1. the gas-phase reaction Ni(C2H4)(CO)3 → Ni(C2H4)(CO)2 + CO: a collision-limit estimate on PBE0-D3(BJ) (remark: not checked against measurements) log10 k∞ (s⁻¹), upper bound, 200 °C 9.7, log10 k∞ (s⁻¹), upper bound, 300 °C 11.0, log10 k∞ (s⁻¹), upper bound, 400 °C 12.0
2. clean W(110) surface, C atom (in C6H13S; bonded to 2 H and 2 C; C-C 1.52 Å; one of 3 alike) of reacted HexSH (split into C6H13S (on W) and H (on W)), at a coverage of 0.88/nm²: r2SCAN+rVV10 (remark: other products may be lower) smallest bond length d(C–H) 1.10 angstrom, largest bonded C–H distance 1.11 angstrom, height h above the top non-H atom of the adsorbate-free slab 3.5 angstrom
3. amorphous In-Ga-Zn oxide (In:Ga:Zn = 5:1:3), O atom (bonded to 2 In and 2 Zn; 2.96 Å from the defect) at an O vacancy (charge 0; the missing O was bonded to 1 Ga and 2 Zn; nearest metals Ga at 1.6 Å, Zn at 1.7 Å, Zn at 1.7 Å, Zn at 3.0 Å and Zn at 3.2 Å): r2SCAN (remark: not checked against measurements; a learned potential made the glass; with the core hole its sign may differ) O 1s binding energy shift in the initial-state approximation, relative to the O mean in the pristine film 0.28 eV, O 1s binding energy shift in the initial-state approximation, relative to the same atom without the defect 0.03 eV
4. gas-phase reaction CrO2(OiPr)2 → CrO2(OH)(OiPr) + propene: ωB97M(2)//PBE0-D3(BJ) (remark: not checked against measurements) enthalpy change of the reaction at 298 K 86.1 kJ mol⁻¹